| formula | case | method | average manganese–oxo bond length [Å] | average Mn–OH bond length [Å] | mean number of H-bonds donated by the solute to the outer waters | average number of solute–outer water hydrogen bonds with the solute as acceptor |
|---|---|---|---|---|---|---|
| [MnO2(OH)2]⁰(aq) | tetrahedral, doublet | B3LYP-D4/C-PCM with 12 explicit outer waters | 1.572 | 1.726 | 2 | 3 |